At the rev-vdW-DF2 level, the band of the antisymmetric Si-N stretch of N bonded to Hf and three Si (the higher in wavenumber of 2 such; 2 modes per cell) at the reacting site after the step N-H* + HfCl4 → N-HfCl3* + HCl on amorphous Si3N4 with 4.3 NH2/nm² and 4.3 NH/nm² (cell area 1.2 nm²) (remark: such values missed their lab check in r2SCAN+rVV10; one small patch, and a learned potential made the glass; the product may have lower forms) shows an intensity-weighted band center in the harmonic approximation of 852 cm^-1.
At the CCSD(T)//ωB97X-D3(BJ) level, the gas-phase dissociative electron attachment e⁻ + Te(NEtMe)2 → Te(NEtMe) + NEtMe⁻ (remark: not checked against measurements) shows a thermochemical threshold at 0 K of 1.20 eV.